Simulation summary

r2SCAN+rVV10 gives a (102)-oriented surface of NbPt5Si2 (P4/mcc) a work function of 5.05 eV.
r2SCAN gives a (131)-oriented surface of RhPt6Ge (Cmcm) a work function of 5.12 eV.
r2SCAN+rVV10 predicts that the (11-24) surface of BaBeSi (P63/mmc) has a work function of 2.87 eV.
r2SCAN gives the (112) surface of Co2HfGe (Cmcm) a work function of 4.35 eV.
r2SCAN predicts that the (130) surface of Nb2AuN (Cmcm) has a work function of 3.90 eV.
r2SCAN predicts that a (10-12)-oriented surface of Pd3Ga2Sn4 (P-3m1) has a work function of 4.40 eV.
r2SCAN+rVV10 gives a (103)-oriented surface of Ta2ReAu2 (I4/mmm) a work function of 4.33 eV.
r2SCAN predicts that a (10-14)-oriented surface of Nb5WOs2 (P3121) has a work function of 4.02 eV.
r2SCAN+rVV10 predicts that a (10-10)-oriented surface of PrOs2 (P63/mmc) has a work function of 2.82 eV.
r2SCAN+rVV10 gives a (100)-oriented surface of RaTaO3 (Pm-3m) a work function of 1.93 eV.
r2SCAN gives the (112) surface of ScTiNiSi2 (C2/m) (no spin) a work function of 4.29 eV.
r2SCAN predicts that the (211) surface of Zr3RuOs2B3 (Pmma) has a work function of 4.10 eV.
r2SCAN gives a (310)-oriented surface of Hf2TaSi2 (P4/mbm) a work function of 4.15 eV.
r2SCAN gives a (11-1)-oriented surface of Zr9C6As4 (C2/m) a work function of 4.14 eV.
r2SCAN predicts that the (0001) surface of Pt3Al2Si4 (P-3m1) has a work function of 4.89 eV.
r2SCAN predicts that the (010) surface of Mn3Co2Te (Cmcm) has a work function of 3.63 eV.